Compound & Case & Theory & Remark & Initial-state contribution to the O 1s binding energy shift from the average over O atoms in the defect-free film [eV] & O 1s binding energy shift without final-state effects, relative to the same atom in the absence of the defect [eV] \\
\hline
amorphous In-Ga-Zn oxide (In:Ga:Zn = 1:1:4) & O atom (bonded to 1 In, 1 Ga and 1 Zn; 2.69 Å from the defect) at an O vacancy holding two H (charge +2; as one H on metal and a hydroxyl; the missing O was bonded to 2 In and 2 Zn; nearest metals In at 1.9 Å, Zn at 2.1 Å, Zn at 2.2 Å, Ga at 3.1 Å and In at 3.2 Å) & DFT-r2SCAN & not checked against measurements; a learned potential made the glass; without the cell's charged background, about 0.2 eV higher per unit of positive charge; with the core hole its sign may differ & -0.25 & -0.12 \\
amorphous In-Ga-Zn oxide (In:Ga:Zn = 2:1:2) & O atom (of a hydroxyl; neighbours Ga at 1.92 Å (which has 4 O), In at 2.15 Å (6 O); H at 0.989 Å; 0.99 Å from the defect) at an O vacancy holding two H (charge +2; as one H on metal and a hydroxyl; the missing O was bonded to 1 In, 1 Ga and 1 Zn; nearest metals Ga at 1.7 Å, In at 2.3 Å, Zn at 2.4 Å, In at 3.3 Å and Zn at 3.4 Å) & DFT-r2SCAN & not checked against measurements; a learned potential made the glass; without the cell's charged background, about 0.2 eV higher per unit of positive charge; with the core hole its sign may differ & 0.91 & 1.16 \\
amorphous Ga-Zn oxide (Ga:Zn = 1:1) & O atom (neighbours Ga at 1.81 Å (which has 4 O), Ga at 1.84 Å (4 O), Zn at 2.11 Å (4 O); 3.52 Å from the defect) at an O vacancy (charge +2; the missing O was bonded to 2 Ga and 1 Zn; nearest metals Zn at 2.5 Å, Ga at 2.9 Å, Ga at 2.9 Å, Zn at 2.9 Å and Ga at 3.1 Å) & DFT-r2SCAN & not checked against measurements; a learned potential made the glass; includes a lasting rearrangement of the glass; without the cell's charged background, about 0.2 eV higher per unit of positive charge; with the core hole its sign may differ & -0.49 & -0.98 \\
a-InGaZnO (In:Ga:Zn = 1:4:1) & O atom (bonded to 1 Ga and 2 Zn; 2.91 Å from the defect) at interstitial H (charge +1; as a hydroxyl; nearest metals Ga at 2.3 Å, Zn at 2.3 Å, Ga at 2.4 Å, Ga at 2.5 Å and In at 2.8 Å) & DFT-r2SCAN & not checked against measurements; a learned potential made the glass; without the cell's charged background, about 0.2 eV higher per unit of positive charge; with the core hole its sign may differ & -0.25 & 0.19 \\
non-crystalline In-Zn oxide of metal composition In:Zn = 1:5 & O atom (bonded to 2 In and 2 Zn; 3.83 Å from the defect) at interstitial H (charge +1; as a hydroxyl; nearest metals Zn at 2.2 Å, Zn at 2.4 Å, Zn at 2.4 Å, Zn at 2.7 Å and In at 2.7 Å) & DFT-r2SCAN & not checked against measurements; a learned potential made the glass; includes a lasting rearrangement of the glass; without the cell's charged background, about 0.2 eV higher per unit of positive charge; with the core hole its sign may differ & 0.02 & 0.43 \\
amorphous In-Ga oxide (In:Ga = 1:2) & O atom (bonded to 1 In and 2 Ga; 2.23 Å from the defect) at an O vacancy with one H 2.7 Å away (charge -1; as H on metal; the missing O was bonded to 1 In and 2 Ga; the metals nearest to the vacant site are Ga at 0.8 Å, In at 2.3 Å, Ga at 2.8 Å, Ga at 3.2 Å and Ga at 3.5 Å) & DFT-r2SCAN & not checked against measurements; a learned potential made the glass; metals trap two of the electrons, and in HSE06 such forms are almost never as stable as charge +1; without the cell's charged background, about 0.2 eV higher per unit of positive charge; with the core hole its sign may differ & -0.24 & 0.31 \\
non-crystalline In-Ga oxide of metal composition In:Ga = 2:1 & O atom (bonded to 2 In and 2 Ga; 3.63 Å from the defect) at an O vacancy (charge +2; the missing O was bonded to 3 In; nearest metals In at 1.8 Å, In at 2.1 Å, In at 2.5 Å, In at 3.3 Å and Ga at 3.3 Å) & DFT-r2SCAN & not checked against measurements; a learned potential made the glass; includes a lasting rearrangement of the glass; without the cell's charged background, about 0.2 eV higher per unit of positive charge; with the core hole its sign may differ & 0.34 & -0.04 \\
amorphous Ga$_2$O$_3$ & O atom (bonded to 3 Ga; 3.88 Å from the defect) at an O vacancy (charge 0; the missing O was bonded to 3 Ga; nearest metals Ga at 1.4 Å, Ga at 1.6 Å, Ga at 2.3 Å, Ga at 3.1 Å and Ga at 3.6 Å) & DFT-r2SCAN & not checked against measurements; a learned potential made the glass; with the core hole its sign may differ & 0.18 & -0.09 \\
a-InGaZnO (In:Ga:Zn = 3:2:1) & O atom (of a hydroxyl; neighbours Ga at 1.91 Å (which has 4 O), In at 2.34 Å (6 O); H at 0.972 Å; 0.97 Å from the defect) at an O vacancy holding two H (charge +2; as one H on metal and a hydroxyl; the missing O was bonded to 2 In and 1 Ga; nearest metals In at 2.0 Å, In at 2.1 Å, Ga at 2.8 Å, Ga at 3.0 Å and Ga at 3.4 Å) & DFT-r2SCAN & not checked against measurements; a learned potential made the glass; without the cell's charged background, about 0.2 eV higher per unit of positive charge; with the core hole its sign may differ & 1.28 & 1.32 \\
non-crystalline In-Zn oxide of metal composition In:Zn = 5:1 & O atom (bonded to 3 In; 3.52 Å from the defect) at an O vacancy holding one H (charge +1; as H on metal; the missing O was bonded to 3 In; nearest metals In at 2.0 Å, In at 2.0 Å, In at 2.2 Å, Zn at 3.3 Å and In at 3.6 Å) & DFT-r2SCAN & not checked against measurements; a learned potential made the glass; without the cell's charged background, about 0.2 eV higher per unit of positive charge; with the core hole its sign may differ & 0.01 & 0.07 \\
amorphous In-Ga oxide (In:Ga = 1:5) & O atom (bonded to 3 Ga; 3.44 Å from the defect) at an O vacancy (charge +2; the missing O was bonded to 2 In and 2 Ga; nearest metals Ga at 1.7 Å, Ga at 2.2 Å, In at 2.5 Å, In at 2.9 Å and Ga at 3.1 Å) & DFT-r2SCAN & not checked against measurements; a learned potential made the glass; includes a lasting rearrangement of the glass; without the cell's charged background, about 0.2 eV higher per unit of positive charge; with the core hole its sign may differ & -0.01 & -0.45 \\
non-crystalline In-Ga oxide of metal composition In:Ga = 1:1 & O atom (bonded to 3 In and 1 Ga; 3.95 Å from the defect) at interstitial H (charge +1; as a hydroxyl; nearest metals Ga at 2.5 Å, In at 2.6 Å, Ga at 2.6 Å, Ga at 2.7 Å and In at 2.8 Å) & DFT-r2SCAN & not checked against measurements; a learned potential made the glass; includes a lasting rearrangement of the glass; without the cell's charged background, about 0.2 eV higher per unit of positive charge; with the core hole its sign may differ & 0.28 & 0.09 \\
a-InGaZnO (In:Ga:Zn = 5:1:6) & O atom (bonded to 1 In, 1 Ga and 2 Zn; 3.76 Å from the defect) at interstitial H (charge -1; as a hydroxyl; nearest metals Zn at 2.3 Å, In at 2.5 Å, Ga at 2.8 Å, In at 3.0 Å and Zn at 3.2 Å) & DFT-r2SCAN & not checked against measurements; a learned potential made the glass; it may ionize in a larger cell; metals trap two of the electrons, and in HSE06 such forms are almost never as stable as charge +1; includes a lasting rearrangement of the glass; without the cell's charged background, about 0.2 eV higher per unit of positive charge; with the core hole its sign may differ & 0.69 & 0.49 \\
non-crystalline Ga-Zn oxide of metal composition Ga:Zn = 5:1 & O atom (bonded to 2 Ga and 1 Zn; to 2 Ga and 2 Zn without the defect; 2.08 Å from the defect) at an O vacancy (charge 0; the missing O was bonded to 3 Ga; nearest metals Ga at 1.5 Å, Ga at 1.6 Å, Ga at 2.2 Å, Ga at 3.1 Å and Zn at 3.5 Å) & DFT-r2SCAN & not checked against measurements; a learned potential made the glass; with the core hole its sign may differ & 0.33 & 0.13 \\
amorphous In-Zn oxide (In:Zn = 1:2) & O atom (bonded to 4 Zn; to 1 In and 3 Zn without the defect; 2.72 Å from the defect) at interstitial H (charge -1; as a hydroxyl; nearest metals Zn at 2.5 Å, Zn at 2.6 Å, Zn at 2.7 Å, Zn at 2.8 Å and Zn at 2.9 Å) & DFT-r2SCAN & not checked against measurements; a learned potential made the glass; it may ionize in a larger cell; metals trap two of the electrons, and in HSE06 such forms are almost never as stable as charge +1; includes a lasting rearrangement of the glass; without the cell's charged background, about 0.2 eV higher per unit of positive charge; with the core hole its sign may differ & 0.00 & -0.41 \\
a-InGaZnO (In:Ga:Zn = 3:1:1) & O atom (bonded to 2 In and 1 Ga; 2.74 Å from the defect) at interstitial H (charge -1; as H on metal; nearest metals In at 1.7 Å, Ga at 2.4 Å, Ga at 2.9 Å, In at 2.9 Å and In at 3.2 Å) & DFT-r2SCAN & not checked against measurements; a learned potential made the glass; usually not the lowest form at this charge; without the cell's charged background, about 0.2 eV higher per unit of positive charge; with the core hole its sign may differ & -0.40 & -0.43 \\